Simulation summary

Compound; Symmetry; System; Theory; Remark; Result
an isolated pair of neutral Te and Pb atoms; -; lowest electronic state found, head-on collision, by centre-of-mass energy; scalar-relativistic MP2; "not checked against measurements; lacks spin-orbit coupling, which matters here"; "distance of closest approach (at 1 eV) 2.021 Å; distance of closest approach (at 3 eV) 1.951 Å; distance of closest approach (at 10 eV) 1.797 Å; distance of closest approach (at 30 eV) 1.579 Å; distance of closest approach (at 100 eV) 1.300 Å"
Al3Ni; Pnma, No. 62; Ni_{i}, lowest-energy non-dumbbell interstitial found, in an open site; PBEsol + dilute-defect thermodynamics; not checked against measurements; "effective (Arrhenius) formation energy at 300 °C (stoichiometric crystal) 1.16 eV; effective (Arrhenius) formation energy at 300 °C (0.2 at.% excess Al) 2.21 eV; effective (Arrhenius) formation energy at 300 °C (0.2 at.% excess Ni) 0.37 eV"